pristine AlN (10$\bar{1}$0) facet, F atom (bonded to Al of the surface; the higher in binding energy of 2 such) of reacted MoF6 (split into F4Mo (on Al and N) and 2 × F (on Al)), θ = 1.08 nm⁻² by r2SCAN ΔSCF on r2SCAN+rVV10 geometries (remark: not checked against measurements; other products may be lower) => F 1s binding energy shift relative to F bonded to Mo in gas-phase MoF$_6$ -3.92 eV, initial-state contribution to the F 1s core-level shift relative to F bonded to Mo in gas-phase MoF$_6$ -3.69 eV, screening contribution to the F 1s binding energy shift with respect to F bound to Mo in gaseous MoF$_6$ -0.23 eV
β-phase Ga$_2$O$_3$ (010) facet with a hydroxyl layer of 5.8 terminally bound and 5.8 bridge-bonded OH per nm², F atom (bonded to Ga of the surface; accepting an H bond from O) of reacted HF (split into F (on Ga) and H2O (with OH from the slab, with no bond to the surface)), θ = 0.73 nm⁻² by r2SCAN ΔSCF on r2SCAN+rVV10 geometries (remark: not checked against measurements; other products may be lower) => F 1s binding energy shift relative to F bonded to H in gas-phase HF -4.92 eV, initial-state contribution to the F 1s core-level shift relative to F bonded to H in gas-phase HF -1.50 eV, screening contribution to the F 1s binding energy shift with respect to F bound to H in gaseous HF -3.42 eV
Al$_2$O$_3$ (amorphous, 7.2 surface F per nm²), F atom (in CF; bonded to C) of reacted CF2 (split into CF (on Al and O) and F (on Al)), θ = 0.90 nm⁻² by HSE06 ΔSCF on r2SCAN+rVV10 geometries (remark: not checked against measurements; one small patch, and a learned potential made the glass; the surface is metastable, as it has a lower form; other products may be lower) => F 1s binding energy shift relative to F bonded to C in gas-phase CF$_2$ -1.51 eV